Calculated properties

| Compound | Space group | System | Functional | Result |
|---|---|---|---|---|
| Zr2Se | P-3m1 | - | GGA-PBEsol | lowest zone-center optical phonon frequency (negative if imaginary) 130.9 cm⁻¹ |
| AlGaO2Cl2 | Pmm2 | - | r2SCAN+D3(BJ) | lowest zone-center optical phonon frequency (negative if imaginary) 115.2 cm⁻¹ |
| MoPt3Zn2 | P4/mmm | - | PET-OMat-S (machine-learned potential) | lowest zone-center optical phonon frequency (negative if imaginary) 50.41 cm⁻¹ |
| Al₂LaZn₂ | P4/mmm | - | optPBE-vdW | lowest zone-center optical phonon frequency (negative if imaginary) 110.0 cm⁻¹ |
| Ba₄PPt | P2/m | +1% biaxial strain in the (010) plane, other dimensions held | HSE | lowest zone-center optical phonon frequency (negative if imaginary) 46.52 cm⁻¹ |
| O₇Si₂SrZr | Cmcm | - | r²SCAN | lowest zone-center optical phonon frequency (negative if imaginary) 70.81 cm⁻¹; orientationally averaged electronic relative permittivity ε_r,∞ 3.027; n_∞ (orientational average) 1.740 |
| CdHg₄SSe₄ | Imm2 | - | PET-OMAD-S (machine-learned potential) | lowest zone-center optical phonon frequency (negative if imaginary) 16.02 cm⁻¹ |
| CdLiPtTa | F-43m | - | PET-OMat-S (machine-learned potential) | lowest zone-center optical phonon frequency (negative if imaginary) 132.4 cm⁻¹ |